DFT results

compound	symmetry	case	functional	remark	result	measured
tetragonal KLaSn2Se6	P4/mmm	-	PET-OMAD-S (machine-learned potential)	-	lowest optical phonon frequency at Γ (imaginary shown as negative) -39.26 cm⁻¹	-
Al2PAs	Cm	-	PET-MAD-S 1.6 (machine-learned potential)	-	E_f -0.7 eV atom⁻¹	-
tetragonal Ag5FBr4	I4/mmm	at 1.5 GPa	DFT (r2SCAN)	-	volume 23 Å3/atom	-
monoclinic IrPtGeSi	Pm	+1% biaxial strain in the (010) plane, other dimensions held	PET-OMat-S (machine-learned potential)	-	strain energy E_s 3.688 meV atom⁻¹; average in-plane normal stress (+ tensile, − compressive) 3.668 GPa	-
hexagonal zinc sulfide	P63mc	+3.38% shear strain between [1-100] and [0001]	Stillinger-Weber (force field)	-	strain energy E_s 1.503 meV atom⁻¹; shear component of the stress tensor 0.750 GPa	-
rhombohedral PtPd	R-3m	-	EAM (force field)	-	volume 15 Å3/atom	-
V2CrO3F6	Cc	-	DFT (r2SCAN)	-	highest spin magnetic moment among all atomic sites 2.790 μ_B	-
hexagonal cesium titanium trichloride	P63/mmc	-1% biaxial strain in the (0001) plane	DFT-PBE	-	a-axis length 7.565 Å; length of lattice vector c 5.678 Å; density 3.389 g/cm³; average nearest-neighbour interatomic distance 2.745 Å; shortest center-to-vertex distance in the Cs coordination polyhedron 3.644 Å; longest Cs–neighbour distance in the first coordination sphere 3.784 Å	-
CsCl-type RhMn	-	-	SCAN	not the ground state	near-Fermi-level density of states (DOS, window half-width ≈ 0.4 eV) 0.931 states/eV per atom; highest spin magnetic moment among all atomic sites 3.922 μ_B	RhMn (tetragonal CuAu (L1_0) type, P4/mmm): ordered moment = 2.3 μB (for Mn, 77 K, neutron diffraction)
orthorhombic AlB7P8	Pmm2	-	rev-vdW-DF2	-	calculated min. direct gap 0.589 eV	-
hexagonal LaYRh6Al4	P6/mmm	-	rev-vdW-DF2	doubtful	near-Fermi-level density of states (DOS, window half-width ≈ 0.4 eV) 0.506 states/eV per atom	-
trigonal gadolinium oxyselenide	P-3m1	-0.75% uniaxial strain along [0001]	DFT-PBEsol	-	highest spin magnetic moment among all atomic sites 6.776 μ_B; strain energy E_s 0.467 meV atom⁻¹; σ (uniaxial, tension positive) -1.135 GPa	-
rhombohedral Ta3MoVC5	R3m	-	PET-OMAD-S (machine-learned potential)	-	E_f -0.5 eV atom⁻¹	-
orthorhombic TiTaNbRu3	Amm2	-2.4% biaxial strain in the (010) plane	DFT (r2SCAN)	-	volume 15 Å3/atom	-
trigonal TiMoN2	P-3m1	+1.5% biaxial strain in the (0001) plane, other dimensions held	AM05	doubtful	near-Fermi-level density of states (DOS, window half-width ≈ 0.2 eV) 0.318 states/eV per atom	-
Co3PdGeSi3	R3	-	DFT-PBE	-	E_f -0.4 eV atom⁻¹	-
tetragonal ZrFe4Al8	I4/mmm	spins alternating (101) planes	DFT-PBEsol	-	highest spin magnetic moment among all atomic sites 0.000 μ_B; ΔE relative to the FM-initialized calculation 165.5 meV per Fe atom	-
tetragonal Pb2HfSnO6	P4/mmm	-	DFT-PBE	-	hole effective mass m_h* harmonically averaged over directions 1.675 m_0	-
trigonal Hf3Zr3Al6C10	P3m1	at 10 GPa	PET-OMat-S (machine-learned potential)	-	volume 12 Å3/atom	-
trigonal CoZnTe2	P3m1	-1.5% biaxial strain in the (11-20) plane	MACE-MPA-0 (machine-learned potential)	-	strain energy E_s 2.451 meV atom⁻¹; average in-plane normal stress (+ tensile, − compressive) -0.983 GPa	-
AsSbSTe2	R3m	at 2 GPa	PBE+D3(BJ)	without LO-TO splitting	highest Γ-point phonon frequency 216 cm⁻¹	-
GdPt2AgZn2	Imm2	+2.4% biaxial strain in the (001) plane, other dimensions held	DFT-PBE	-	near-Fermi-level density of states (DOS, window half-width ≈ 0.2 eV) 0.441 states/eV per atom; electron spin polarization in an energy window around E_F -13.23 %; highest spin magnetic moment among all atomic sites 6.803 μ_B; strain energy E_s 15.33 meV atom⁻¹; average in-plane normal stress (+ tensile, − compressive) 5.600 GPa	-
In3GaTe2Se2	F222	+2% uniaxial strain along [001]	DFT-PBEsol	-	strain energy E_s 1.147 meV atom⁻¹; σ (uniaxial, tension positive) 0.806 GPa	-
Heusler Co2VSi	-	-	PET-OMat-S (machine-learned potential)	-	second-order elastic constant C11 218.0 GPa; second-order elastic constant C12 228.5 GPa; second-order elastic constant C44 120.9 GPa	-